DFT results

ZnLa2SiO6 [No. 148]; HSE06+BSE; refractive index n at 589 nm with electron-hole interaction: 2.174
Si2CSn [No. 42], (001)-plane biaxial strain: +3.6%; HSE06; computed band gap: 0.18 eV
Ta4Mo [No. 166]; EAM (force field); lowest q = 0 optical phonon frequency ν_opt (minus sign if imaginary): 112.2 cm⁻¹
ZrIn3 [No. 139], (001)-plane biaxial strain: +2.4%; HSEsol (remark: without LO-TO splitting); highest phonon wavenumber at q = 0 (without LO–TO splitting): 171 cm⁻¹
Pt3Se4Te2 [No. 156]; r²SCAN+rVV10 (remark: doubtful: it includes the strain energy of another functional's geometry); formation energy per atom: -0.42 eV/atom
AuCNS [No. 160]; r2SCAN; formation energy per atom: 0.42 eV/atom
Nb3CoAl3Ge2 [No. 189]; MACE-MPA-0 (machine-learned potential); lowest q = 0 optical phonon frequency ν_opt (minus sign if imaginary): 92.33 cm⁻¹
NiCu2 [No. 139], lattice parameters set to PdCu2 values; PBEsol; computed band gap: 0.00 eV
Zn2SnGeN4 [No. 82], uniaxially strained by -0.5% along [001]; PBEsol; strain energy per atom: 0.122 meV atom⁻¹; applied uniaxial stress (σ > 0 for tension): -0.631 GPa
In3AlO6 [No. 187], uniaxially strained by -0.8% along [11-20]; HSE06; mean ε_trans: 0.298 %
VTiSi [No. 129]; PET-OMat-S (machine-learned potential); arithmetic mean of the Voigt and Reuss shear moduli: 52.16 GPa; E_VRH: 140.1 GPa; C11: 188.6 GPa; C12: 148.9 GPa; C13: 83.98 GPa; C33: 335.8 GPa
KTaN2 [No. 122]; PBEsol; Debye temperature from elastic constants: 284.6 K
NbMo3Al4 [No. 6]; r2SCAN; ⟨d⟩ from the Mo site to its 12 NNs: 2.812 Å
MgHg3S2Te2 [R3m], +1% biaxial strain in the (0001) plane; PBEsol+D3(BJ); strain energy per atom: 1.286 meV atom⁻¹; mean in-plane stress (negative in compression): 0.766 GPa
bct Si [No. 139], +1.5% strain along [001], no Poisson relaxation; HSE06; computed smallest valence-to-conduction band gap at the same k-point: 0.746 eV [experimental value: unstrained Si (phase not stated): smallest direct gap = 3.4 eV (4.2 K, at the Γ point)]
GaAl4AsSb4 [No. 160], (0001)-plane biaxial strain: +3%; PBEsol; strain energy per atom: 16.89 meV atom⁻¹; mean in-plane stress (negative in compression): 3.131 GPa
Rb3BAs2 [No. 15], shear strain of +1.8% between the [001] and [010] directions; LDA; computed smallest valence-to-conduction band gap at the same k-point: 1.636 eV
In2Ga3As4Sb [No. 160], (0001)-plane biaxial strain: +2%; HSE06; strain energy per atom: 8.096 meV atom⁻¹; mean in-plane stress (negative in compression): 2.384 GPa
BiIn2SbTe6 [No. 6], (001)-plane biaxial strain: -1.5%; r²SCAN+D3(BJ) (remark: doubtful: the gap is so narrow that the bands may be crossed or inverted); computed smallest valence-to-conduction band gap at the same k-point: 0.414 eV
KTiF2Br2 [No. 123]; LDA; DOS near E_F (about ±0.4 eV): 0.421 states/eV per atom; spin polarization near E_F: 92.97 %; maximum site-projected spin moment: 0.912 μ_B
CdHg2Zn3Te6 [P3m1]; PET-MAD-S 1.6+D3(BJ) (machine-learned potential) (remark: without LO-TO splitting); highest phonon wavenumber at q = 0 (without LO–TO splitting): 195 cm⁻¹
Rb5BrI4 [No. 139]; LDA; harmonic mean of the directional hole effective masses: 1.237 m_0
rocksalt BaO [No. 225]; SevenNet-l3i5 (machine-learned potential); mean atomic volume: 22.1 Å³ per atom
La2NiCu [No. 38], lattice parameters set to La2PdCu values; LDA; DOS near E_F (about ±0.2 eV): 1.023 states/eV per atom; Fermi-surface average of v_F: 2.971 10⁵ m/s
Pb6Se5 [No. 12]; PBEsol; mean atomic volume: 29.3 Å³ per atom
ScAl2N3 [No. 44]; PET-OMAD-S (machine-learned potential); bulk modulus: 175 GPa
LaZrAs2 [R-3m]; r2SCAN; phonon-limited basal-plane resistivity at 300 K: 25.75 μΩ cm; c-axis electron-phonon resistivity at 300 K: 27.42 μΩ cm; electron-phonon coupling strength λ: 0.343; electron mean free path λ (300 K): 6.741 nm
GaAlO2 [No. 166], uniaxially strained by -2.4% along [1-100]; r2SCAN (remark: without LO-TO splitting); highest phonon wavenumber at q = 0 (without LO–TO splitting): 734 cm⁻¹
Zr2WN [No. 194]; HSE06; mean atomic volume: 15.8 Å³ per atom
InGa2AlSb4 [No. 82], uniaxially strained by +3% along [110]; PET-MAD-S 1.6 (machine-learned potential); lowest q = 0 optical phonon frequency ν_opt (minus sign if imaginary): 53.54 cm⁻¹
Cu2AlBSe4 [No. 82]; r2SCAN; unit cell dimension a: 5.426 Å; c lattice constant: 10.44 Å; density ρ: 5.196 g/cm³; average nearest-neighbor distance: 2.208 Å
Li5Pt [No. 189]; PBEsol (remark: without LO-TO splitting); highest phonon wavenumber at q = 0 (without LO–TO splitting): 458 cm⁻¹